Calculated properties

Q: What does DFT-r2SCAN give for Y5Te (space group P4/mmm)?
A: The a is 3.893 Å, the c lattice constant is 12.26 Å, the crystallographic density D<sub>x</sub> is 5.112 g cm⁻³, the ⟨d<sub>NN</sub>⟩ is 3.381 Å and the minimum interatomic distance is 3.255 Å.

Q: What does DFT-r2SCAN give for the (100) surface of Ti3Sn2N5 (space group C2/m) (10.0 Å film)?
A: The density of electronic states g(E) within roughly 0.2 eV on either side of the Fermi level is 0.219 states/eV per atom.